Simulation summary

MS1 predicts that a 2D sheet of Mg1 O6 Si2 Sn1 (remark: doubtful) has an ionization energy of 4.6 eV.
HSE06 predicts that orthorhombic Ag2 In1 S4 Sc1 (P2221) (2/2 superlattice) has a calculated band gap E_g of 2.4 eV.
HSE06 predicts that tetragonal Ag1 Ta3 (P4/mmm) (remark: doubtful: it includes the strain energy of another functional's geometry) has a formation energy of 0.2 eV atom⁻¹.
LDA gives trigonal Cu1 Mn1 Na1 Se2 (P3m1) a net magnetic moment μ of 1.0 μB/atom.
HSE06 gives monoclinic Mg1 N3 P1 Zn1 (Cm) (2/2 superlattice) a m_h* (harmonic average over directions) of 1.979 mₑ.
r²SCAN gives orthorhombic ordered Mg0.5Cd0.5Te (Pmmm) (3/3 superlattice) a volume of 27 Å³/atom.
PBEsol gives tetragonal Co1 Fe2 Mn1 (P4/mmm) (1/1 superlattice) a volume of 11 Å³/atom.
r²SCAN predicts that tetragonal Ga2 Nd1 Sb1 (P4/mmm) has a net magnetic moment μ of 0.8 μB/atom.